Simulation summary

bare W(110), reaction Hf(NO3)4 → HfN4O12* (with its ring open) at a full inhibitor layer of acetic acid (bound by AcOH → C2H3O2* + ½ H2; 7.4 per nm²), less one molecule per cell,, 1.48 nm² cell, gas at 10 Pa; transition-state theory on optB88-vdW//r2SCAN+rVV10 (remark: not checked against measurements; a higher saddle may lie on the way; an unconfirmed saddle; the adsorbed precursor is ionized, so this holds only at about one per cell; the inhibitors move aside, over an unknown barrier; with estimated vibrations); log10 of the site-normalized net reaction rate in s⁻¹ at 150 °C, with competing channels neglected 4.1; log10 of the site-normalized net reaction rate in s⁻¹ at 250 °C, with competing channels neglected 4.0; log10 of the site-normalized net reaction rate in s⁻¹ at 350 °C, with competing channels neglected 4.0
polar Pca2₁ phase of Hf0.5Zr0.5O2 with 6.25 cat.% Ge, ε = -3% (biaxial), (001) film, Hf15Zr15Ge2O64 SQS supercell, uniform P reversal, spacer and polar layers trading places; HSE06 on r2SCAN+rVV10 geometries; calculated VBM–CBM gap (at the transition state) 5.4 eV
anatase TiO2 co-doped with 2 Al on Ti and 2 Cl on O sites per 8 formula units, minimum-energy configuration among those examined, no residual stress, sp. gr. P-1, anatase parent-cell axes (a ≤ b); DFT (LDA) (remark: not checked against measurements); length of lattice vector a 3.670 Å; unit cell parameter b 3.743 Å; lattice constant c 10.844 Å; volume per formula unit 37.11 Å3; largest cell-angle deviation Δθ_max from 90° 4.8 °
clean (111) facet of Cu, reaction CoCp2 → CoC5H5* + C5H5* (CoCp2 = bis(cyclopentadienyl)cobalt), 0.88 nm² surface unit cell; r2SCAN+rVV10 (remark: not checked against measurements); reaction energy from the separated reactants to the adsorbed products, with the surface annealed -1.68 eV
bond cleavage in gaseous TaOCl3⁻ yielding TaOCl2⁻ and a neutral Cl atom; ωB97M-V//ωB97X-D3(BJ) (remark: not checked against measurements); dissociation energy at 0 K 4.57 eV
the reaction IrO* → Ir* + O* on Ir(111) precovered with 7.8 O per nm², 1.03 nm² cell; r2SCAN+rVV10//rev-vdW-DF2 (remark: the same calculation in rev-vdW-DF2 missed its lab check on clean surfaces' barriers); transition-state energy relative to the adsorbed reactant 2.47 eV; ΔE_a,app (covered − clean), with gas-phase reference states 1.90 eV
product complex of the gas-phase ligand exchange ScCp3 + Al(CH3)3 → Sc(CH3)Cp2 + Al(CH3)2Cp, in the singlet electronic state; r2SCAN-D4//ωB97X-D3(BJ) (remark: not checked against measurements); 298 K enthalpy referenced to the isolated reactants -69.4 kJ mol⁻¹
Pt8Ti (I4/mmm); RPBE + Boltzmann transport (remark: the same calculation in r2SCAN missed its lab check); ρ_ph along the a axis at 295 K 13.7 μΩ cm; electrical resistivity due to phonon scattering at 295 K, current along c 12.1 μΩ cm; ρ_ph,avg at 295 K (average over directions) 13.1 μΩ cm